{"formula": "ordered Ga0.5Al0.5P", "sg": "P-4m2", "xc": "a calculation of effective masses (r2SCAN on HSE06's structure, without spin-orbit coupling)", "electron density-of-states effective mass [m_e]": 1.12, "hole density-of-states effective mass [m_e]": 1.41, "⟨mh*⟩ [m_e]": 0.51, "smallest splitting between the lowest and next conduction bands near the conduction band minimum [eV]": 0.00, "smallest principal value of the conduction-band effective mass tensor [m_e]": 0.41, "effective electron mass mn* in the direction of largest mass [m_e]": 0.62}
{"formula": "SrPdIn6", "sg": "P4/mmm", "xc": "r2SCAN+rVV10", "enthalpy of formation [eV atom⁻¹]": -0.4}
{"formula": "Ca2Au3Ga2", "sg": "Cmcm", "case": "wavelength: 555, thickness: 200", "xc": "PBEsol, from the optical spectrum", "plasma frequency of the Drude term [eV]": 3.96}
{"formula": "ZnBeSe2(102)", "sg": "I-42d", "xc": "DFT (r2SCAN)", "valence band maximum below the vacuum level [eV]": 6.1}
{"formula": "Mg7SiN6", "sg": "Ibam", "xc": "GW (G₀W₀@r2SCAN)", "calculated energy band gap [eV]": 3.4}
{"formula": "Li2ZnSe2", "sg": "P3m1", "xc": "DFT (r2SCAN)", "atomic volume [Å^3/atom]": 19}
{"formula": "NaSnN", "sg": "P63mc", "xc": "r2SCAN+rVV10", "r2SCAN phonon thermal conductivity in the a direction at 300 K from Boltzmann transport theory [W/m·K]": 21.30, "κph(300 K) parallel to b from the Peierls–Boltzmann equation at the r²SCAN level [W/m·K]": 21.30, "phonon thermal conductivity along the c axis at 300 K from r2SCAN Boltzmann transport calculations [W/m·K]": 4.56, "phonon mean free path at which the normalized cumulative κL reaches 0.5 (BTE with r2SCAN, T = 300 K) [nm]": 44.2, "r2SCAN-BTE orientationally averaged lattice thermal conductivity at 300 K in the isotopically pure limit [W/m·K]": 17.33, "four-phonon (4ph) share of scattering among the phonons responsible for heat transport at 300 K from the Peierls–Boltzmann equation in r2SCAN [%]": 12.3}
{"formula": "YFeCo", "sg": "Imma", "xc": "DFT (r2SCAN)", "enthalpy of formation [eV atom⁻¹]": -0.1}
{"formula": "MgAgGa", "sg": "Immm", "xc": "DFT (r2SCAN)", "enthalpy of formation [eV atom⁻¹]": -0.1}
{"formula": "orthorhombic CaHfO3", "sg": "Pnma", "xc": "r2SCAN+rVV10", "density ρ [g/cm³]": 7.03, "energy relative to competing phases [meV atom⁻¹]": -38, "cohesive energy of the solid [eV atom⁻¹]": 7.20}
{"formula": "monazite terbium(III) phosphate(010)", "xc": "DFT (r2SCAN)", "E_surf [J/m²]": 0.7}
{"formula": "delafossite YCuO2", "sg": "R-3m", "xc": "hybrid DFT (HSE06)", "calculated lowest direct bandgap [eV]": 4.02, "density ρ [g/cm³]": 5.00, "energy relative to competing phases [meV atom⁻¹]": -16}